Task: estimate the PBEsol result for arsenopyrite-type rhodium diantimonide (uniaxially strained by -1.2% along [100]).
Answer: total energy per atom referenced to zero strain 1.295 meV/atom and uniaxial stress (tension positive) -1.643 GPa